Computed values

r2SCAN+rVV10 with HSE06 band edges run on vertical YOI/arsenene heterostructure of monolayers (remark: this method failed a lab check: barrier for holes) finished: barrier height for holes going from the bottom layer to the top layer = 1.21 eV